When a (001) slab of Pt3Ag2 (C2/m) (9.0 Å thick film) is calculated with DFT (PBEsol), the electronic density of states near the Fermi level (within about 0.2 eV) is 0.869 states/eV per atom.
We ran DFT (PBEsol) on a (0001)-cut slab of Zr (zirconium) (roughly 13 Å in thickness, outermost Zr sites occupied by Nb) and found that its electronic density of states near the Fermi level (within about 0.2 eV) is 1.746 states/eV per atom.
When a (110) slab of Ru2HgSi (P4/mmm) (4.1 Å thick film) is calculated with DFT (PBEsol), the electronic density of states near the Fermi level (within about 0.2 eV) is 1.717 states/eV per atom.
We ran DFT (PBEsol) on a (10-10)-cut slab of Zn (zinc) (roughly 12 Å in thickness, outermost Zn sites occupied by Ga) and found that its electronic density of states near the Fermi level (within about 0.2 eV) is 0.308 states/eV per atom.
When a (001) slab of Zr2N (P4_2/mnm) (8.2 Å thick film) is calculated with r2SCAN meta-GGA, the electronic density of states near the Fermi level (within about 0.2 eV) is 0.820 states/eV per atom.
When ZrSnSe4 (P2/m) is calculated with optB88-vdW, the electronic density of states near the Fermi level (within about 0.2 eV) is 0.246 states/eV per atom.
When a (001) slab of pyrite-type iridium dioxide (9.7 Å thick film) is calculated with DFT (PBEsol), the electronic density of states near the Fermi level (within about 0.2 eV) is 0.747 states/eV per atom.
When a (110)-cut slab of CoFe (roughly 10 Å in thickness, outermost Fe sites occupied by Ti) is calculated with DFT (PBEsol), the electronic density of states near the Fermi level (within about 0.2 eV) is 0.800 states/eV per atom, the electron spin polarization in an energy window around E_F is -10.86 % and the largest single-site spin moment (m_max) is 2.739 μ_B.
We ran DFT-LDA on a (11-20) slab of ordered Ta0.5Nb0.5N (P-6m2) (5.9 Å thick film) and found that its electronic density of states near the Fermi level (within about 0.2 eV) is 0.639 states/eV per atom.
When a (10-10) slab of MoP (molybdenum phosphide) (P6_3/mmc) (14.0 Å thick film) is calculated with r2SCAN meta-GGA, the electronic density of states near the Fermi level (within about 0.2 eV) is 0.468 states/eV per atom.
When a (010) film of TiMo (about 9 Å thick ({110} on the underlying cubic axes), with Ta for the outermost Ti) is calculated with DFT (PBEsol), the electronic density of states near the Fermi level (within about 0.2 eV) is 0.987 states/eV per atom.
When the (010) surface of TaNbAsP (Imm2) (10.2 Å film) is calculated with DFT (PBE), the electronic density of states near the Fermi level (within about 0.2 eV) is 0.548 states/eV per atom.